First-principles data

- Rh2 cluster on defective freestanding 1L-MoS2, with 1 of every 16 top-face S atoms missing, unreacted with the surface: PBEsol (remark: the same calculation in r2SCAN+rVV10 missed its lab check; only one of the forms has an atom in the vacancy) energy of the heaped or upright form less the flat-lying form 3.65 eV
- 2-atom Ru cluster adsorbed on Si(111) whose top Si atoms each carry one CH3, unreacted with the surface: PBEsol (remark: the same calculation in r2SCAN+rVV10 missed its lab check; may include a change of the surface itself; a much lower form may have been missed; rests on an intact structure that is metastable against reacting with the surface; the flat form isn't level) energy of the heaped or upright form less the flat-lying form 0.03 eV
- palladium cluster (n = 5) on a bare TiN(111) substrate with an titanium-terminated surface, unreacted with the surface: r2SCAN+rVV10 (remark: this method missed its lab check; a larger cell may hold a lower, longer shape; the program warned about an electronic state; the slab's magnetism may be an artefact) energy of the heaped or upright form less the flat-lying form 2.56 eV
- Mo_4 on clean distorted-cubic TaN(100), unreacted with the surface: RPBE (remark: the same calculation in r2SCAN+rVV10 missed its lab check; rests on an intact structure that is metastable against reacting with the surface; a soft, vacancy-free slab, unlike the real crystal) energy of the heaped or upright form less the flat-lying form 1.54 eV